P on O's site in InGaZnO4 (P2/m) (with its cations ordered, on the O site with 3 In + 1 Zn neighbours at a mean 2.12 Å, net spin 0 μB at charge +7 and 1 μB at charge +6, in a metastable form at charge +6) was studied in r2SCAN (remark: it has rearranged away from the named sites; one charge is never the lowest (negative U); an unsure charge correction; from an extrapolated curve; such barriers missed their lab check, and real ones can be far lower), where its classical barrier to electron trapping by the defect in charge state +7, from configuration-coordinate curves equals 0.00 eV, its Marcus barrier for electron capture in charge state +7 equals 0.00 eV and its Marcus-theory energy barrier to hole capture, initial charge +6 equals 0.01 eV.

Within HISS, Ge on Al's site in wurtzite AlN (P63mc) (net spin 1 μB at charge 0 and 0 μB at charge -1) (remark: one charge is never the lowest (negative U); one vibration describes it poorly; such barriers missed their lab check, and real ones can be far lower) is found to have a classical barrier to electron trapping by the defect in charge state 0, from configuration-coordinate curves of 0.02 eV, a Marcus barrier for electron capture in charge state 0 of 0.00 eV and a Marcus-theory energy barrier to hole capture, initial charge -1 of 1.32 eV.

A P atom occupying a Si lattice site (PSi) in β-silicon nitride (total magnetic moment 0 μB for q = -1 and 1 μB for q = -2) was studied in HSE06 (remark: it has rearranged away from the named sites; one charge is never the lowest (negative U); such barriers missed their lab check, and real ones can be far lower), where its classical barrier to electron trapping by the defect in charge state -1, from configuration-coordinate curves equals 0.27 eV.

A Lu atom occupying a Hf lattice site (LuHf) in monoclinic hafnium oxide (P21/c) (total magnetic moment 1 μB for q = 0 and 0 μB for q = -1) was studied in HSE06 (remark: the same atoms are lower as another defect; the host also self-traps holes; from an extrapolated curve; such barriers missed their lab check, and real ones can be far lower), where its classical hole-capture energy barrier from the crossing of the configuration-coordinate curves, initial charge -1 equals 0.06 eV and its Marcus-theory energy barrier to hole capture, initial charge -1 equals 0.08 eV.

An O self-interstitial (O_i) in alpha-quartz silica (P3221) (net magnetization 1 μB (q = -1), 0 μB (q = -2), metastable geometry for q = -2) was studied in HSE06 (remark: from an extrapolated curve; such barriers missed their lab check, and real ones can be far lower), where its classical hole-capture energy barrier from the crossing of the configuration-coordinate curves, initial charge -2 equals 2.01 eV.

A Ni atom occupying a Ga lattice site (NiGa) in hexagonal gallium nitride (total magnetic moment 3 μB for q = 0 and 2 μB for q = -1) was studied in DD-r2SCAN (remark: from an extrapolated curve; such barriers missed their lab check, and real ones can be far lower), where its classical barrier to electron trapping by the defect in charge state 0, from configuration-coordinate curves equals 0.76 eV.

Within HISS, an O vacancy (VO) in wurtzite zinc oxide (P63mc) (total magnetic moment 1 μB for q = +1 and 0 μB for q = 0) (remark: one charge is never the lowest (negative U); from an extrapolated curve; such barriers missed their lab check, and real ones can be far lower) is found to have a classical barrier to electron trapping by the defect in charge state +1, from configuration-coordinate curves of 0.01 eV.

Within HSE06, a vacancy of Ga in beta-Ga2O3 (C2/m) (on the Ga site with 4 O neighbours at a mean 1.84 Å, net spin 2 μB at charge -1 and 1 μB at charge -2, in a metastable form at charge -1) (remark: one charge is never the lowest (negative U); the carrier changes its orbital on the way; the host also self-traps holes; from an extrapolated curve; such barriers missed their lab check, and real ones can be far lower) is found to have a classical hole-capture energy barrier from the crossing of the configuration-coordinate curves, initial charge -2 of 0.04 eV.

Ge on Zr's site in monoclinic ZrO2 (P21/c) (net spin 0 μB at charge 0 and 1 μB at charge -1) was studied in HSE06 (remark: one charge is never the lowest (negative U); from an extrapolated curve; such barriers missed their lab check, and real ones can be far lower), where its classical barrier to electron trapping by the defect in charge state 0, from configuration-coordinate curves equals 0.04 eV and its Marcus barrier for electron capture in charge state 0 equals 0.04 eV.

A Cd atom occupying a Si lattice site (CdSi) in zinc blende Si0.5Ge0.5 (chemically ordered alloy, total spin moment of 2 μ_B in the 0 charge state and 1 μ_B in the -1 charge state) was studied in r2SCAN (remark: the spin is unsure; less sure for a partly filled level; the carrier changes its orbital on the way; from an extrapolated curve; such barriers missed their lab check, and real ones can be far lower), where its classical barrier to electron trapping by the defect in charge state 0, from configuration-coordinate curves equals 1.32 eV and its classical hole-capture energy barrier from the crossing of the configuration-coordinate curves, initial charge -1 equals 0.26 eV.

Within HISS, a Cl atom occupying a C lattice site (ClC) in 4H-silicon carbide (P63mc) (at the h site of C, total magnetic moment 1 μ_B for q = 0 and 0 μ_B for q = -1) (remark: such barriers missed their lab check, and real ones can be far lower) is found to have a classical barrier to electron trapping by the defect in charge state 0, from configuration-coordinate curves of 0.00 eV and a Marcus barrier for electron capture in charge state 0 of 0.01 eV.

Within HISS, a Cu atom occupying a Hf lattice site (CuHf) in ordered Hf0.5Zr0.5O2 (Pc) (total magnetic moment 4 μB for q = +1 and 3 μB for q = 0) (remark: one charge is never the lowest (negative U); the same atoms are lower as another defect; the spin is unsure; a real capture probably passes through an excited state; the host also self-traps holes; such barriers missed their lab check, and real ones can be far lower) is found to have a classical hole-capture energy barrier from the crossing of the configuration-coordinate curves, initial charge 0 of 0.00 eV and a Marcus-theory energy barrier to hole capture, initial charge 0 of 0.00 eV.

Within DD-r2SCAN, a substitutional S atom (SSi) in c-silicon (total magnetic moment 1 μB for q = +1 and 0 μB for q = 0) (remark: from an extrapolated curve; such barriers missed their lab check, and real ones can be far lower) is found to have a classical barrier to electron trapping by the defect in charge state +1, from configuration-coordinate curves of 1.34 eV.

Within HSE06, Ir on Al's site in alpha-Al2O3 (R-3c) (net spin 3 μB at charge +3 and 2 μB at charge +2) (remark: such barriers missed their lab check, and real ones can be far lower) is found to have a classical hole-capture energy barrier from the crossing of the configuration-coordinate curves, initial charge +2 of 0.13 eV and a Marcus-theory energy barrier to hole capture, initial charge +2 of 0.13 eV.

A Hf atom occupying a Ga lattice site (HfGa) in ZB gallium arsenide (total magnetic moment 0 μB for q = +1 and 1 μB for q = 0) was studied in r2SCAN (remark: one charge would lose its carrier to a band; such barriers missed their lab check, and real ones can be far lower), where its classical barrier to electron trapping by the defect in charge state +1, from configuration-coordinate curves equals 0.14 eV and its Marcus barrier for electron capture in charge state +1 equals 0.14 eV.

Within DD-r2SCAN, an Au atom occupying a Ga lattice site (AuGa) in zinc blende gallium phosphide (F-43m) (total magnetic moment 3 μB for q = +1 and 2 μB for q = 0) (remark: the spin is unsure; such barriers missed their lab check, and real ones can be far lower) is found to have a classical hole-capture energy barrier from the crossing of the configuration-coordinate curves, initial charge 0 of 0.00 eV and a Marcus-theory energy barrier to hole capture, initial charge 0 of 0.00 eV.

Within HSE06, an oxygen divacancy (VO–VO) in bixbyite indium oxide (Ia-3) (net magnetization 1 μB (q = +3), 0 μB (q = +2), metastable geometry for q = +3) (remark: one charge is never the lowest (negative U); the pair isn't bound at some charges; the host also self-traps holes; such barriers missed their lab check, and real ones can be far lower) is found to have a classical hole-capture energy barrier from the crossing of the configuration-coordinate curves, initial charge +2 of 0.10 eV and a Marcus-theory energy barrier to hole capture, initial charge +2 of 0.13 eV.

A substitutional Hg atom (HgC) in cubic diamond (carbon) (total magnetic moment 3 μB for q = +1 and 2 μB for q = 0) was studied in r2SCAN (remark: the spin is unsure; the carrier changes its orbital on the way; such barriers missed their lab check, and real ones can be far lower), where its classical hole-capture energy barrier from the crossing of the configuration-coordinate curves, initial charge 0 equals 1.48 eV and its Marcus-theory energy barrier to hole capture, initial charge 0 equals 2.42 eV.

Within HISS, the H–C complex (H_i–C_Ge) in diamond-cubic germanium (Fd-3m) (net magnetization 1 μB (q = 0), 0 μB (q = -1), metastable geometry for q = -1) (remark: such barriers missed their lab check, and real ones can be far lower) is found to have a classical barrier to electron trapping by the defect in charge state 0, from configuration-coordinate curves of 0.00 eV, a Marcus barrier for electron capture in charge state 0 of 0.00 eV and a Marcus-theory energy barrier to hole capture, initial charge -1 of 0.27 eV.

An O vacancy (VO) in Si2N2O (disilicon dinitride oxide) (Cmc21) (total magnetic moment 1 μB for q = +1 and 0 μB for q = 0) was studied in HSE06 (remark: one charge is never the lowest (negative U); from an extrapolated curve; such barriers missed their lab check, and real ones can be far lower), where its classical barrier to electron trapping by the defect in charge state +1, from configuration-coordinate curves equals 2.06 eV.

A La vacancy (VLa) in hexagonal lanthanum oxide (P-3m1) (net magnetization 1 μB (q = 0), 0 μB (q = -1), metastable geometry for q = -1) was studied in DD-r2SCAN (remark: the same atoms are lower as another defect; the host also self-traps holes; from an extrapolated curve; such barriers missed their lab check, and real ones can be far lower), where its classical hole-capture energy barrier from the crossing of the configuration-coordinate curves, initial charge -1 equals 0.00 eV and its Marcus-theory energy barrier to hole capture, initial charge -1 equals 0.00 eV.

A P atom occupying a Si lattice site (PSi) in HfSiO4 (hafnium silicate) (I41/amd) (total magnetic moment 1 μB for q = 0 and 0 μB for q = -1) was studied in HSE06 (remark: one charge is never the lowest (negative U); it has rearranged away from the named sites; one vibration describes it poorly; such barriers missed their lab check, and real ones can be far lower), where its classical barrier to electron trapping by the defect in charge state 0, from configuration-coordinate curves equals 0.01 eV, its Marcus barrier for electron capture in charge state 0 equals 0.00 eV, its classical hole-capture energy barrier from the crossing of the configuration-coordinate curves, initial charge -1 equals 1.21 eV and its Marcus-theory energy barrier to hole capture, initial charge -1 equals 0.41 eV.